According to DFT (r2SCAN), tetragonal ScPt₂Si₂ [I4/mmm, No. 139] (in the unit cell of ScNi₂Si₂) has a density of states within about 0.2 eV of the Fermi level of 0.380 states/eV per atom.

According to DFT (LDA), monoclinic ordered Hf₀.₅Zr₀.₅SnS₄ [C2/m, No. 12] (remark: doubtful: the gap is so narrow that the bands may be crossed or inverted) has a calculated smallest direct gap of 0.160 eV.

At the hybrid DFT (HSE06) level, SrMgHgN2 [I4mm] shows a calculated band gap of 1.02 eV.

At the PET-OMat-S (machine-learned potential) level, rhombohedral NiPt₂Ag₃Bi₆ [R-3, No. 148] shows a shear modulus (Hill average) of 19.98 GPa, a Young's modulus (Hill average) of 54.63 GPa, a highest zone-centre vibration of the computed cell of 157.7 cm⁻¹, an energy of mixing from PtAgBi2 and NiAgBi2 in the P-3m1 structure of 0.114 meV/atom, a Poisson's ratio (Hill average) of 0.367 and a longitudinal speed of sound in a polycrystal of 2.891 km/s.